Relaxed structures from a DFT study of these cases:
- C on Ga's site with added H near the interface of SiO2 on the polar faces of GaN
- C on Ga's site near the interface of SiO2 on the polar faces of GaN

They can include metastable forms and reference structures, such as a clean host or a free molecule. Learned potentials proposed many of the starting structures, and made any amorphous part.

A periodic cell (CGa78H6N75O73Si33, charge -1), relaxed in r2SCAN:
266
Lattice="11.4786 0 0 -0.4415 11.4701 0 0.483 -0.349 25.1699" pbc="T T T"
N 2.278 8.878 0.435
N 8.436 7.231 0.51
N 4.571 11.143 0.607
N 9.357 4.21 0.702
N 6.228 4.91 0.745
N 3.201 5.764 0.721
N 0.096 6.511 0.72
N 5.388 8.039 0.69
N 1.867 0.49 0.844
N 0.99 3.496 0.847
N 10.684 9.591 0.827
N 7.694 10.379 0.839
N 10.29 1.211 0.905
N 7.17 1.949 0.9
N 4.088 2.752 0.968
Ga 4.048 9.377 1.228
Ga 7.991 5.462 1.282
Ga 1.859 7.092 1.282
Ga 10.228 7.762 1.265
Ga 7.174 8.573 1.337
Ga 1.004 10.117 1.326
Ga 6.734 0.137 1.405
Ga 3.696 0.913 1.363
Ga 8.952 2.455 1.44
Ga 2.742 4.027 1.448
Ga 11.102 4.766 1.365
Ga 4.977 6.232 1.384
Ga 0.539 1.732 1.503
Ga 5.859 3.217 1.533
Ga 9.425 10.912 1.503
N 10.217 7.794 3.246
N 4.06 9.348 3.217
N 3.655 0.92 3.334
N 11.129 4.745 3.314
N 8.035 5.519 3.266
N 4.966 6.288 3.318
N 1.876 7.073 3.26
N 7.157 8.555 3.283
N 0.991 10.094 3.281
N 6.726 0.14 3.359
N 0.555 1.705 3.417
N 8.928 2.454 3.383
N 5.849 3.225 3.44
N 2.748 4.012 3.375
N 9.381 10.862 3.421
Ga 0.092 6.545 3.912
Ga 5.377 8.085 3.943
Ga 1.885 0.403 3.965
Ga 10.262 1.185 4.032
Ga 7.166 1.927 4.018
Ga 4.066 2.713 4.011
Ga 0.983 3.499 4.006
Ga 9.358 4.255 3.961
Ga 6.289 5.031 4.008
Ga 3.205 5.803 3.974
Ga 8.473 7.286 3.962
Ga 2.324 8.846 3.951
Ga 10.709 9.556 3.954
Ga 7.602 10.322 4
Ga 4.513 11.101 3.983
N 1.865 0.405 5.905
N 7.153 1.942 5.945
N 4.068 2.733 5.948
N 0.996 3.48 5.932
N 9.371 4.239 5.897
N 3.238 5.802 5.921
N 0.095 6.535 5.874
N 8.458 7.294 5.923
N 5.369 8.102 5.901
N 2.321 8.857 5.902
N 10.704 9.559 5.896
N 4.51 11.114 5.934
N 10.262 1.157 5.972
N 6.279 5.048 5.952
N 7.59 10.301 5.956
Ga 3.62 0.936 6.543
Ga 8.924 2.455 6.544
Ga 11.138 4.741 6.536
Ga 1.88 7.059 6.496
Ga 6.729 0.148 6.563
Ga 0.569 1.689 6.57
Ga 5.846 3.255 6.585
Ga 2.75 4.033 6.573
Ga 8.059 5.5 6.591
Ga 4.992 6.358 6.646
Ga 10.229 7.794 6.563
Ga 7.1 8.524 6.647
Ga 0.968 10.106 6.559
Ga 9.369 10.81 6.56
Ga 4.076 9.343 6.68
N 1.891 7.059 8.408
N 6.741 0.164 8.5
N 3.581 1.016 8.475
N 0.573 1.683 8.519
N 8.924 2.422 8.463
N 5.858 3.284 8.524
N 2.753 4.101 8.509
N 11.161 4.702 8.472
N 8.116 5.421 8.515
N 10.211 7.77 8.511
N 0.891 10.14 8.515
N 9.327 10.757 8.504
N 5.109 6.47 8.636
N 7.004 8.4 8.645
N 3.953 9.476 8.603
Ga 10.237 1.126 9.016
Ga 0.138 6.512 9.007
Ga 4.494 11.255 9.046
Ga 7.158 1.964 9.135
Ga 4.061 2.801 9.075
Ga 9.415 4.167 9.135
Ga 2.199 8.836 9.061
Ga 1.881 0.41 9.201
Ga 1.007 3.473 9.183
Ga 3.265 5.896 9.187
Ga 10.671 9.522 9.209
Ga 7.544 10.27 9.177
Ga 6.353 5.076 9.298
Ga 8.436 7.179 9.26
C 6.14 7.352 9.484
Ga 4.241 9.201 10.726
N 5.652 7.861 10.802
N 10.243 1.141 10.893
N 0.256 6.482 10.871
N 4.005 2.725 10.957
N 2.391 8.757 10.991
N 4.562 11.113 11.013
N 7.146 1.914 11.079
N 9.388 4.16 11.076
N 3.261 5.748 11.097
N 7.741 10.32 11.11
N 0.931 3.397 11.203
N 8.582 7.214 11.234
N 10.821 9.463 11.242
N 1.942 0.374 11.251
N 6.26 4.885 11.302
Ga 11.138 4.805 11.61
Ga 6.776 0.105 11.668
Ga 3.773 0.971 11.679
Ga 0.453 1.536 11.688
Ga 8.932 2.371 11.672
Ga 5.741 3.067 11.741
Ga 10.406 7.577 11.671
Ga 9.553 10.864 11.672
Ga 2.747 3.975 11.784
Ga 8.056 5.398 11.802
Ga 1.942 7.01 11.761
Ga 7.299 8.555 11.818
Ga 4.965 6.225 11.891
Ga 1.179 9.989 11.873
O 10.711 5.957 13.09
O 10.985 0.295 13.182
O 4.907 2.015 13.21
H 2.75 3.941 13.31
H 1.719 6.958 13.269
O 6.687 -0.099 13.434
O 8.98 1.976 13.447
O 8.236 5.246 13.59
O 7.294 8.909 13.615
O 1.474 9.743 13.641
O 4.835 6.46 13.711
Si 9.847 0.882 14.246
Si 9.661 5.529 14.257
Si 7.058 10.343 14.352
O 8.52 11.052 14.708
Si 4.991 2.394 14.803
O 6.086 3.615 14.874
O 3.17 8.067 14.948
Si 2.397 9.485 14.918
O 10.156 4.213 15.029
O 3.541 10.648 14.969
Si 3.971 6.674 15.065
O 3.544 2.881 15.339
O 2.882 5.455 15.251
O 9.663 6.804 15.266
O 10.601 1.622 15.48
O 1.014 3.458 15.665
O 6.108 10.216 15.678
O 5.461 1.181 15.757
Si 10.929 3.146 15.946
Si 2.525 4.009 15.888
O 7.41 5.81 16.037
Si 4.751 11.061 15.965
Si 6.815 4.282 16.159
O 1.528 9.561 16.277
Si 8.556 6.922 16.423
O 4.838 6.747 16.483
O 8.206 8.498 16.634
O 7.941 3.262 16.705
O 10.501 9.877 16.857
O 5.663 4.413 17.303
O 10.396 3.286 17.494
O 2.635 4.146 17.474
Si 0.503 9.593 17.49
Si 9.019 9.636 17.472
O 4.264 10.775 17.486
O 8.098 10.955 17.672
Si 5.306 5.918 17.818
O 9.155 6.463 17.858
Si 8.856 3.174 18.048
O 0.527 8.177 18.305
O 0.934 10.798 18.51
O 6.633 6.416 18.664
O 8.587 1.8 18.839
Si 2.771 4.879 18.884
O 4.09 5.829 18.879
Si 4.885 -0.19 19.011
Si 8.012 0.3 18.989
Si 8.166 5.959 19.044
O 9.364 9.175 18.996
O 8.397 4.35 19.08
O 6.423 0.272 19.156
O 1.482 5.81 19.19
O 3.992 1.146 19.257
Si 1 7.302 19.589
O 2.928 3.657 19.913
Si 1.202 -0.134 20.036
O 4.032 10.045 20.008
O 2.271 8.051 20.247
O 1.646 1.409 20.255
Si 3.132 2.099 20.258
Si 9.439 10.089 20.34
O 8.151 11.057 20.333
O 8.615 6.612 20.446
O 10.698 11.097 20.442
O 11.243 7.117 20.647
Si 2.871 9.384 20.943
O 1.683 10.478 21.043
Si 9.78 7.355 21.294
O 9.506 8.945 21.465
O 3.956 2.195 21.642
O 5.324 0.042 22.342
O 3.236 8.945 22.471
Si 4.816 1.49 22.798
O 9.65 6.76 22.821
O 5.722 8.978 23.41
O 4.899 4.482 23.512
O 11.047 4.609 23.544
O 1.106 7.67 23.503
O 9.766 2.249 23.614
O 6.035 2.254 23.556
O 8.346 4.427 23.625
O 2.311 5.066 23.56
O 1.099 1.206 23.724
O 6.961 6.584 23.653
O 7.771 -0.229 23.793
O 4.265 6.926 23.799
Si 2.274 8.722 23.782
O 8.317 8.655 23.814
Ga 5.582 10.717 23.794
O 9.893 10.672 23.816
O 3.674 1.071 23.94
Ga 0.745 5.921 23.935
Si 8.517 7.07 23.939
O 1.631 10.224 23.863
Si 9.774 3.787 24.049
Ga 6.586 4.02 23.971
Ga 10.836 0.91 24.108
Si 3.76 5.402 24.097
Si 5.721 7.577 24.092
Si 8.427 10.188 24.24
Si 2.294 0.303 24.256
H 7.621 1.562 25.044
H 1.488 3.094 24.993
H 11.11 9.361 24.981
H 4.644 2.426 25.123

A periodic cell (CGa78H6N75O73Si33, net moment 1 μB), relaxed in r2SCAN:
266
Lattice="11.4786 0 0 -0.4415 11.4701 0 0.483 -0.349 25.1699" pbc="T T T"
N 2.28 8.876 0.441
N 8.436 7.226 0.518
N 4.571 11.142 0.612
N 9.356 4.208 0.714
N 3.202 5.764 0.73
N 0.097 6.509 0.729
N 5.388 8.036 0.698
N 1.867 0.489 0.848
N 6.228 4.908 0.756
N 10.684 9.588 0.835
N 7.694 10.374 0.849
N 10.289 1.21 0.913
N 7.171 1.947 0.911
N 0.99 3.496 0.855
N 4.088 2.752 0.976
Ga 4.048 9.375 1.225
Ga 7.991 5.459 1.284
Ga 1.86 7.091 1.28
Ga 10.227 7.759 1.265
Ga 7.175 8.569 1.337
Ga 1.005 10.116 1.32
Ga 6.734 0.133 1.401
Ga 3.696 0.911 1.357
Ga 8.953 2.454 1.444
Ga 2.741 4.027 1.448
Ga 11.101 4.765 1.368
Ga 4.977 6.23 1.386
Ga 0.539 1.73 1.502
Ga 5.858 3.215 1.537
Ga 9.425 10.911 1.504
N 4.062 9.345 3.223
N 3.655 0.917 3.335
N 11.126 4.743 3.325
N 8.034 5.517 3.279
N 4.969 6.285 3.329
N 1.879 7.07 3.268
N 10.217 7.792 3.256
N 7.159 8.551 3.293
N 0.992 10.092 3.282
N 6.727 0.136 3.364
N 0.555 1.703 3.422
N 8.93 2.455 3.395
N 2.747 4.012 3.382
N 9.381 10.861 3.429
N 5.849 3.222 3.451
Ga 0.095 6.542 3.907
Ga 5.376 8.084 3.939
Ga 2.324 8.846 3.947
Ga 10.712 9.557 3.947
Ga 1.884 0.401 3.96
Ga 10.263 1.184 4.031
Ga 7.168 1.921 4.013
Ga 4.062 2.708 4.004
Ga 0.981 3.497 4.005
Ga 9.356 4.256 3.969
Ga 6.29 5.028 4.008
Ga 3.207 5.801 3.972
Ga 8.474 7.282 3.962
Ga 7.603 10.319 3.995
Ga 4.512 11.099 3.977
N 1.863 0.403 5.907
N 7.155 1.932 5.947
N 4.062 2.726 5.947
N 0.994 3.48 5.938
N 9.361 4.246 5.918
N 3.248 5.8 5.934
N 0.103 6.532 5.878
N 8.462 7.289 5.941
N 5.368 8.099 5.913
N 2.321 8.857 5.905
N 10.708 9.561 5.895
N 4.51 11.111 5.936
N 10.261 1.157 5.979
N 6.28 5.039 5.969
N 7.591 10.293 5.965
Ga 3.616 0.929 6.538
Ga 8.923 2.453 6.542
Ga 11.138 4.74 6.535
Ga 1.886 7.06 6.491
Ga 10.246 7.797 6.541
Ga 6.726 0.14 6.556
Ga 0.57 1.688 6.568
Ga 5.839 3.234 6.56
Ga 2.749 4.028 6.568
Ga 8.052 5.502 6.61
Ga 5 6.353 6.63
Ga 7.103 8.518 6.626
Ga 0.97 10.106 6.558
Ga 9.373 10.809 6.555
Ga 4.068 9.348 6.676
N 1.916 7.058 8.409
N 6.741 0.141 8.5
N 3.579 1 8.476
N 0.574 1.683 8.522
N 8.917 2.43 8.467
N 5.842 3.24 8.506
N 2.757 4.101 8.51
N 11.152 4.706 8.476
N 10.245 7.782 8.494
N 0.9 10.138 8.522
N 9.33 10.75 8.504
N 8.075 5.453 8.567
N 3.964 9.462 8.609
N 5.201 6.488 8.681
N 6.988 8.332 8.674
Ga 10.238 1.13 9.015
Ga 0.163 6.506 9.004
Ga 7.163 1.937 9.134
Ga 4.041 2.777 9.075
Ga 9.407 4.173 9.146
Ga 2.209 8.837 9.069
Ga 4.491 11.243 9.051
Ga 1.879 0.409 9.211
Ga 0.999 3.472 9.188
Ga 3.261 5.885 9.193
Ga 8.54 7.202 9.232
Ga 10.686 9.534 9.22
Ga 7.555 10.278 9.182
Ga 6.33 4.954 9.276
C 5.931 7.571 9.365
N 5.641 7.877 10.763
Ga 4.213 9.229 10.785
N 10.243 1.14 10.89
N 0.256 6.484 10.866
N 4.004 2.726 10.955
N 2.38 8.757 11.005
N 4.56 11.122 11.022
N 7.143 1.918 11.074
N 9.39 4.158 11.083
N 3.258 5.749 11.093
N 7.74 10.325 11.104
N 0.927 3.399 11.209
N 8.564 7.211 11.191
N 1.941 0.375 11.261
N 6.261 4.893 11.266
N 10.812 9.454 11.253
Ga 11.138 4.81 11.613
Ga 6.778 0.112 11.676
Ga 3.769 0.979 11.704
Ga 0.448 1.534 11.704
Ga 8.933 2.368 11.674
Ga 5.737 3.063 11.743
Ga 10.399 7.564 11.687
Ga 9.554 10.868 11.68
Ga 2.743 3.971 11.787
Ga 8.057 5.397 11.791
Ga 1.935 7.006 11.771
Ga 7.306 8.563 11.803
Ga 4.959 6.218 11.879
Ga 1.167 9.993 11.893
O 10.669 6.009 13.064
O 10.991 0.308 13.177
O 4.905 2.015 13.206
H 2.767 3.945 13.31
H 1.71 6.934 13.276
O 6.685 -0.108 13.433
O 8.962 1.959 13.44
O 8.213 5.278 13.578
O 7.29 8.901 13.596
O 4.844 6.478 13.686
O 1.468 9.742 13.653
Si 9.844 0.881 14.247
Si 9.64 5.549 14.25
Si 7.059 10.333 14.35
O 8.529 11.037 14.685
Si 4.99 2.395 14.807
O 6.082 3.62 14.861
O 3.172 8.065 14.925
Si 2.4 9.485 14.927
O 10.165 4.211 14.959
O 3.547 10.645 14.965
Si 3.981 6.678 15.053
O 2.903 5.45 15.224
O 3.541 2.877 15.337
O 9.664 6.805 15.273
O 10.597 1.633 15.469
O 1.013 3.473 15.633
O 5.469 1.178 15.747
O 6.111 10.209 15.672
Si 10.928 3.164 15.918
Si 2.525 4.015 15.879
O 7.417 5.809 16.03
Si 4.756 11.057 15.967
Si 6.812 4.285 16.154
O 1.54 9.555 16.287
Si 8.556 6.925 16.433
O 4.849 6.752 16.465
O 8.209 8.502 16.632
O 7.937 3.261 16.688
O 10.509 9.872 16.852
O 5.655 4.418 17.29
O 10.391 3.323 17.458
O 2.612 4.168 17.462
Si 0.507 9.588 17.497
Si 9.028 9.637 17.473
O 4.272 10.774 17.486
O 8.107 10.957 17.662
Si 5.305 5.924 17.809
O 9.156 6.468 17.864
Si 8.857 3.182 18.031
O 0.529 8.167 18.303
O 0.934 10.792 18.517
O 6.632 6.418 18.654
O 8.608 1.802 18.816
Si 2.768 4.884 18.881
O 4.083 5.841 18.86
Si 4.897 -0.192 19.014
Si 8.024 0.306 18.979
Si 8.163 5.959 19.045
O 9.374 9.18 18.997
O 6.435 0.28 19.145
O 8.389 4.35 19.066
O 1.482 5.809 19.211
O 4 1.14 19.261
Si 0.999 7.304 19.597
O 2.948 3.656 19.896
Si 1.209 -0.132 20.041
O 4.048 10.04 20.008
O 1.648 1.416 20.248
O 2.268 8.061 20.25
Si 3.138 2.099 20.255
Si 9.444 10.092 20.344
O 8.162 11.069 20.325
O 8.61 6.606 20.449
O 10.711 11.088 20.461
O 11.239 7.127 20.652
Si 2.881 9.389 20.943
O 1.705 10.495 21.049
Si 9.774 7.357 21.295
O 9.487 8.945 21.468
O 3.953 2.198 21.646
O 5.325 0.046 22.341
O 3.24 8.945 22.473
Si 4.815 1.492 22.799
O 9.649 6.758 22.824
O 5.722 8.977 23.42
O 4.899 4.481 23.522
O 1.108 7.667 23.51
O 9.757 2.245 23.63
O 6.033 2.252 23.566
O 8.347 4.434 23.642
O 11.048 4.605 23.558
O 2.309 5.06 23.573
O 1.097 1.207 23.732
O 6.958 6.578 23.66
O 7.772 -0.23 23.808
O 4.262 6.926 23.807
O 8.314 8.649 23.829
Si 2.276 8.721 23.779
Ga 5.584 10.718 23.789
O 9.895 10.666 23.83
O 3.675 1.068 23.945
Ga 0.745 5.92 23.936
Si 8.516 7.062 23.941
O 1.63 10.221 23.871
Ga 6.587 4.018 23.973
Ga 10.834 0.907 24.108
Si 9.773 3.785 24.058
Si 3.759 5.4 24.102
Si 5.721 7.575 24.096
Si 8.427 10.182 24.246
Si 2.294 0.301 24.256
H 1.487 3.097 25.001
H 11.107 9.358 24.988
H 7.623 1.563 25.054
H 4.647 2.429 25.13

A periodic cell (CGa78H6N75O73Si33, charge +1), relaxed in r2SCAN:
266
Lattice="11.4786 0 0 -0.4415 11.4701 0 0.483 -0.349 25.1699" pbc="T T T"
N 2.278 8.876 0.444
N 8.435 7.225 0.52
N 4.57 11.142 0.614
N 9.356 4.207 0.719
N 3.199 5.765 0.734
N 0.096 6.509 0.732
N 5.387 8.036 0.701
N 6.226 4.908 0.76
N 10.682 9.587 0.839
N 1.865 0.489 0.852
N 10.288 1.209 0.918
N 7.17 1.947 0.916
N 0.989 3.496 0.859
N 7.694 10.374 0.855
N 4.086 2.753 0.98
Ga 4.045 9.376 1.215
Ga 3.694 0.911 1.349
Ga 7.99 5.458 1.276
Ga 1.858 7.093 1.275
Ga 10.225 7.758 1.259
Ga 7.174 8.568 1.329
Ga 1.004 10.116 1.315
Ga 6.733 0.132 1.396
Ga 8.953 2.453 1.441
Ga 2.739 4.029 1.446
Ga 11.1 4.765 1.365
Ga 4.975 6.229 1.381
Ga 0.538 1.73 1.499
Ga 5.857 3.214 1.534
Ga 9.424 10.911 1.502
N 4.058 9.348 3.223
N 3.653 0.919 3.337
N 11.125 4.743 3.329
N 8.035 5.516 3.28
N 4.967 6.286 3.332
N 1.878 7.07 3.273
N 10.217 7.792 3.259
N 7.158 8.551 3.295
N 0.99 10.093 3.284
N 6.726 0.136 3.369
N 0.554 1.704 3.425
N 8.928 2.455 3.4
N 2.745 4.013 3.387
N 9.38 10.861 3.434
N 5.847 3.221 3.455
Ga 0.094 6.542 3.901
Ga 8.475 7.28 3.949
Ga 5.372 8.088 3.918
Ga 2.321 8.847 3.941
Ga 10.712 9.558 3.941
Ga 1.883 0.402 3.954
Ga 10.263 1.185 4.026
Ga 7.167 1.922 4.009
Ga 4.06 2.707 3.998
Ga 0.979 3.497 4
Ga 9.356 4.255 3.963
Ga 6.291 5.026 3.994
Ga 3.204 5.801 3.965
Ga 7.603 10.32 3.985
Ga 4.509 11.101 3.969
N 1.862 0.403 5.908
N 0.994 3.482 5.939
N 9.361 4.246 5.921
N 3.251 5.801 5.943
N 0.102 6.533 5.883
N 8.463 7.285 5.941
N 5.363 8.105 5.905
N 2.319 8.858 5.909
N 10.707 9.562 5.897
N 4.508 11.113 5.938
N 10.259 1.158 5.981
N 7.153 1.934 5.952
N 4.061 2.727 5.95
N 6.283 5.039 5.969
N 7.589 10.29 5.973
Ga 6.725 0.142 6.547
Ga 3.613 0.93 6.532
Ga 8.923 2.453 6.537
Ga 5.836 3.235 6.55
Ga 11.137 4.739 6.53
Ga 1.884 7.061 6.484
Ga 10.245 7.8 6.531
Ga 9.375 10.811 6.548
Ga 0.57 1.688 6.563
Ga 2.747 4.026 6.563
Ga 8.054 5.498 6.6
Ga 5.007 6.353 6.582
Ga 7.104 8.512 6.58
Ga 0.968 10.109 6.554
Ga 4.061 9.354 6.664
N 1.918 7.054 8.408
N 6.744 0.141 8.498
N 3.582 0.998 8.476
N 0.578 1.682 8.521
N 8.914 2.433 8.467
N 5.834 3.26 8.507
N 2.752 4.096 8.511
N 11.147 4.708 8.476
N 10.228 7.789 8.495
N 0.902 10.135 8.527
N 9.335 10.753 8.503
N 8.064 5.46 8.571
N 3.97 9.457 8.612
N 5.212 6.57 8.689
N 6.913 8.328 8.679
Ga 10.244 1.137 9.014
Ga 0.156 6.505 9.004
Ga 4.494 11.247 9.046
Ga 7.164 1.944 9.133
Ga 4.035 2.773 9.079
Ga 9.408 4.171 9.146
Ga 2.207 8.834 9.066
Ga 1.881 0.409 9.216
Ga 0.99 3.467 9.191
Ga 3.215 5.863 9.211
Ga 8.562 7.184 9.246
Ga 10.688 9.539 9.228
Ga 7.577 10.323 9.197
Ga 6.347 4.935 9.296
C 5.878 7.629 9.322
N 5.65 7.871 10.711
Ga 4.202 9.242 10.768
N 10.248 1.142 10.889
N 0.254 6.487 10.864
N 4.005 2.717 10.958
N 2.392 8.744 11.007
N 4.574 11.111 11.022
N 7.143 1.923 11.072
N 9.386 4.163 11.083
N 3.247 5.738 11.099
N 7.752 10.338 11.107
N 0.923 3.398 11.213
N 8.558 7.217 11.189
N 1.949 0.372 11.265
N 6.257 4.896 11.268
N 10.817 9.452 11.26
Ga 11.136 4.812 11.618
Ga 6.785 0.121 11.687
Ga 3.776 0.971 11.723
Ga 0.452 1.532 11.717
Ga 8.938 2.368 11.677
Ga 10.405 7.564 11.706
Ga 9.571 10.877 11.694
Ga 5.733 3.053 11.757
Ga 2.736 3.951 11.798
Ga 8.058 5.396 11.803
Ga 1.928 7.001 11.784
Ga 7.33 8.585 11.804
Ga 4.936 6.188 11.893
Ga 1.175 9.992 11.903
O 10.652 6.027 13.056
O 11.003 0.318 13.177
O 4.905 2.003 13.207
H 2.78 3.938 13.317
H 1.701 6.924 13.287
O 6.684 -0.114 13.437
O 8.956 1.948 13.435
O 8.207 5.287 13.581
O 7.279 8.895 13.59
O 4.855 6.488 13.679
O 1.473 9.736 13.655
Si 9.846 0.881 14.251
Si 9.637 5.554 14.258
Si 7.059 10.329 14.356
O 8.538 11.024 14.665
Si 4.992 2.39 14.816
O 6.083 3.617 14.854
O 10.175 4.205 14.929
O 3.173 8.059 14.912
Si 2.405 9.481 14.935
O 3.554 10.639 14.964
Si 3.986 6.677 15.057
O 2.917 5.441 15.205
O 3.54 2.872 15.334
O 9.669 6.803 15.28
O 10.597 1.636 15.467
O 1.017 3.476 15.621
O 5.475 1.172 15.747
O 6.114 10.205 15.675
Si 10.932 3.169 15.913
Si 2.528 4.014 15.879
O 7.424 5.806 16.026
Si 4.757 11.053 15.976
Si 6.813 4.283 16.152
O 1.545 9.55 16.29
Si 8.558 6.924 16.442
O 4.856 6.753 16.46
O 8.212 8.502 16.631
O 7.938 3.258 16.68
O 10.515 9.864 16.849
O 5.653 4.418 17.282
O 10.39 3.338 17.446
O 2.609 4.18 17.457
Si 0.51 9.583 17.503
Si 9.035 9.633 17.477
O 4.271 10.771 17.49
O 8.114 10.954 17.657
Si 5.307 5.924 17.81
O 9.159 6.466 17.869
Si 8.858 3.182 18.026
O 0.534 8.161 18.304
O 0.935 10.788 18.519
O 6.635 6.416 18.65
O 8.619 1.799 18.805
Si 2.769 4.886 18.883
O 4.083 5.845 18.856
Si 4.904 -0.194 19.02
Si 8.032 0.305 18.974
Si 8.164 5.955 19.05
O 9.382 9.178 19
O 6.442 0.279 19.137
O 8.387 4.346 19.061
O 1.484 5.806 19.22
O 4.007 1.136 19.27
Si 1.001 7.303 19.602
O 2.957 3.652 19.888
Si 1.214 -0.132 20.044
O 4.059 10.035 20.012
O 1.649 1.417 20.246
Si 3.14 2.098 20.256
O 2.269 8.062 20.255
Si 9.448 10.091 20.347
O 8.169 11.071 20.322
O 8.611 6.601 20.454
O 10.718 11.081 20.471
O 11.239 7.129 20.656
Si 2.886 9.39 20.944
O 1.717 10.502 21.051
Si 9.774 7.357 21.296
O 9.48 8.943 21.472
O 3.946 2.203 21.654
O 5.327 0.052 22.337
O 3.241 8.948 22.478
Si 4.812 1.495 22.8
O 9.652 6.757 22.827
O 5.721 8.978 23.425
O 4.897 4.48 23.527
O 1.104 7.667 23.515
O 9.747 2.242 23.641
O 6.03 2.252 23.575
O 11.049 4.599 23.565
O 2.306 5.059 23.579
O 1.095 1.211 23.741
O 8.346 4.439 23.652
O 6.956 6.576 23.663
O 7.772 -0.229 23.817
O 4.26 6.926 23.812
O 8.31 8.646 23.837
Si 2.273 8.722 23.776
Ga 5.584 10.72 23.78
O 9.896 10.662 23.838
Ga 0.741 5.92 23.93
Si 8.515 7.058 23.939
O 1.623 10.219 23.878
O 3.678 1.061 23.951
Ga 6.585 4.017 23.968
Ga 10.832 0.906 24.105
Si 9.772 3.783 24.06
Si 3.756 5.401 24.102
Si 5.719 7.574 24.094
Si 8.426 10.18 24.248
Si 2.292 0.301 24.256
H 1.486 3.097 25.004
H 11.105 9.359 24.992
H 7.622 1.563 25.058
H 4.647 2.431 25.133
